First-principles data

compound; symmetry; system; functional; remark; magnetic moment [μ_B/atom]
TiCoIrAl; Pmmm; on the lattice of TiCoNiAl; LAK; -; 0.25
FeMn2Si; F-43m; -; DFT-r2SCAN; not the ground state; 1.99
SrEuAu2P2; Imm2; -; SOGGA; -; 1.17
Cu3Rh2; R-3m; using the Au2Cu3 cell parameters; DFT-PBEsol; -; 0.36
Mn4HgS2Te3; R3m; using the HgZn4S2Te3 cell parameters; HISS; -; 2.00
GdCa2O3; P-3m1; -; PBEsol+SOC; not the ground state; 1.15
Rh3Cr; Pm-3m; -; DFT (LDA); -; 0.28
Ga2CoRh3; P2/m; -; HISS; -; 0.49
SnMnRb2S4; I-42m; -; DFT-HSE06; -; 0.00
CrCo5; P4/mmm; -; MS-B86bl; -; 1.34
GaCo2LiS4; I-42m; -; mBJ; -; 0.00
Ag2MnZrSe4; Fmm2; -; DFT-HSE06; -; 0.00
ZnTiLaGe2; I-4m2; -; SCAN; -; 0.13
Pd3Ni3Na4; Cm; -; SOGGA; -; 0.16
MnTeF; P3m1; on the lattice of MnSeF; DFT-r2SCAN; -; 1.46
MoCuO4-III; -; -; DFT-PBEsol; "not the ground state; doubtful: two programs disagree under PBEsol"; 0.15